PBEsol gives Ta3WCo2 in Fmm2 (+1.5% biaxial strain in the (001) plane) a V/N of 15 Å³ per atom.